DFT results

## monoclinic hafnium dioxide, sodium dopant on a hafnium site (NaHf), net spin moment: 3 μB for charge +2, 2 μB for charge +1
DD-r2SCAN results
remark: the spin is unsure; the same atoms are lower as another defect; the host also self-traps holes; such values missed their lab check
vertical photoionization energy (hole release from charge +2): 2.33 eV

## amorphous InGaZnO_x (In/Ga/Zn molar ratio 1/1/4), O atom (of a hydroxyl; neighbours Ga at 1.90 Å (which has 4 O), Zn at 2.04 Å (4 O); H at 0.981 Å; 0.98 Å from the defect) at interstitial H (charge +1; as a hydroxyl; nearest metals Ga at 2.4 Å, Zn at 2.6 Å, In at 2.6 Å, Ga at 3.1 Å and Ga at 3.5 Å)
r2SCAN ΔSCF results
remark: a learned potential made the glass; without the cell's charged background, about 0.2 eV higher per unit of positive charge
core-level O 1s binding-energy shift (relative to its element's mean in the defect-free film): 1.94 eV

## F-transfer step from adsorbed SiF4 to the Ru(0001) surface, SiF4* → SiF3* + F*
r2SCAN+rVV10//rev-vdW-DF2 results
remark: not checked against measurements
reaction energy (each species adsorbed separately): -0.14 eV

## Si(111), with one H on each top Si atom, after adsorbing 5.2 HCl per nm², 1.15 nm² cell
r2SCAN+rVV10 results
remark: a rebuilt layer, which a real surface needn't reach; from a provisional projection
mean H-Si ICOHP (added H bonded to 1 Si): -6.11 eV
mean H-Si bond order ICOBI (added H bonded to 1 Si): 0.93

## InGaZnO4 (indium gallium zinc oxide) (space group P2/m), complex formed by a fluorine interstitial and a fluorine dopant on an oxygen site (F(i)–F(O)), Ga and Zn ordered in rows, charge +1, spin 1/2, on the O site with 2 Ga and 2 Zn at a mean 1.99 Å, about C1 symmetry, nucleus: Ga with 4 O at 1.81 to 1.86 Å, 1.81 Å from the atom with the most spin
HSE06 results
remark: the isotropic part lacks core polarization
principal ⁶⁹Ga hyperfine value (smallest in size): -62.4 MHz
principal ⁶⁹Ga hyperfine value (middle in size): -62.7 MHz
principal ⁶⁹Ga hyperfine value (largest in size): -65.4 MHz

## clean Rh(111) surface, surface Rh atom (bonded to H and 9 Rh, and to C of the adsorbate; 0.1 Å above the adsorbate-free surface's top heavy atom) beside reacted CH2 (split into CH (on Rh) and H (on Rh)), at a coverage of 1.01/nm²
RPBE ΔSCF on r2SCAN+rVV10 geometries results
remark: other products may be lower
core-level Rh 3d5/2 binding energy (from the Fermi level, calibrated to one measured line): 307.12 eV
core-level Rh 3d5/2 binding-energy shift (relative to the substrate's own line): -0.10 eV

## otherwise H-passivated Si(001)-2×1 surface, reaction PH2* + H* → PH* + H2(g) (elimination from an adsorbed fragment; the group's H leaves with the other site's H) at the two atoms of one dimer (Ge-PH2 and Ge-H), surface supercell of 2.36 nm²
r2SCAN+rVV10 results
remark: not checked against measurements
reaction energy (to the separated products, at the best site found): 1.09 eV

## the aqueous cleavage of the Si-N bond of Si(NH2)3-NH2 (a cluster model of silicon nitride) by water (helped by H3PO4), 3 further explicit waters, etchant at 1 mol/L, associative path
DLPNO-CCSD(T)/CBS//B3LYP-D4 plus ωB97M-V/SMD solvation results
remark: this method missed its lab check; in ωB97M-V/SMD it lies below a neighboring minimum, so is no barrier from that side
Gibbs energy of the third transition state relative to the separated reactants (2 H transfers, 25 °C): -11.6 kJ/mol

## Au/o-HfO2/Au stack in short circuit ((001)-oriented Pca2_1 film, (111)-oriented metal), 8 cation planes thick, fcc Au strained to fit the film, abrupt single-domain model, polarization counted from cubic fluorite, planes counted from the interface that the polarization points away from
r2SCAN+rVV10 results
remark: not checked against measurements; an electrode reconstructed
density of states at the Fermi level in cation plane 1: 0.011 per eV per cation
density of states at the Fermi level in cation plane 2: 0.0011 per eV per cation
density of states at the Fermi level in cation plane 3: 7.4e-05 per eV per cation
density of states at the Fermi level in cation plane 4: 1.3e-05 per eV per cation
density of states at the Fermi level in cation plane 5: 4.7e-05 per eV per cation
density of states at the Fermi level in cation plane 6: 0.00038 per eV per cation

## the gas-phase dissociative electron attachment e⁻ + SnOI2 → SnOI + I⁻
r2SCAN-D4//ωB97X-D3(BJ) results
remark: not checked against measurements
thermochemical threshold energy at 0 K: -1.18 eV

## charge-compensated Ba-doped tetragonal HfO2 (P42/nmc) with Ba on 3.12% of cation sites and vacancies on 1.56% of O sites, in-plane cell vectors of the polar phase's (001) plane scaled by 0% biaxial strain, own orientation of lowest energy, one special quasi-random Hf31BaO63 cell
r2SCAN+rVV10 results
remark: not checked against measurements; the tetragonal cell is distorted, and is tetragonal only on average
mean optical permittivity: 4.71

## gaseous AlF2(CO), name: carbonyldifluoroaluminium
ωB97M-V//ωB97X-D3(BJ) results
remark: not checked against measurements
adiabatic electron affinity (the anion is in loosely held pieces): 1.88 eV

## 4H-SiC (space group P63mc), Ca on Si's site, on the 2a site with 4 C neighbours at a mean 1.88 Å
DD-RSH-CAM results
transition level above valence band (+1/0): 0.75 eV
transition level below conduction band (+1/0): 2.58 eV
transition level above valence band (0/-1): 1.18 eV
transition level below conduction band (0/-1): 2.16 eV
transition level above valence band (-1/-2): 1.74 eV
transition level below conduction band (-1/-2): 1.59 eV

## amorphous InGaZnO_x (In/Ga/Zn molar ratio 3/1/2), O atom (bonded to 1 In and 3 Zn; 3.29 Å from the defect) at interstitial H (charge -1; as H on metal; nearest metals Ga at 1.6 Å, Zn at 2.1 Å, In at 3.1 Å, Zn at 3.2 Å and In at 3.3 Å)
HSE06 on r2SCAN geometries results
remark: such values missed their lab check; a learned potential made the glass; usually not the lowest form at this charge; includes a lasting rearrangement of the glass
quadrupole coupling C_Q of ¹⁷O: -1.56 MHz

## gaseous BCl(OiPr), name: chloro(isopropoxo)boron
ωB97M-V//ωB97X-D3(BJ) results
Cl 3p share of the extra electron's orbital in the fragmented anion: 97 %
root-mean-square radius of the extra electron's orbital in the fragmented anion: 1.3 Å

## carbon-doped HfO2 in the polar Pca2_1 phase, C on 6.25% of cation sites, fully relaxed, single Hf30C2O64 SQS
r²SCAN results
remark: not checked against measurements
mean optical permittivity: 4.56